Computed values

At the r²SCAN level, MnCoHfSi2 (I-4m2) shows a ΔHf of -0.50 eV per atom.

At the MS-B86bl level, In4PSb3 (I222) (remark: doubtful: it includes the strain energy of another functional's geometry) shows a ΔHf of 0.07 eV per atom.